First-principles data

ZrTaHf6 (Amm2) by r2SCAN+SOC => ΔH_f 0.10 eV atom⁻¹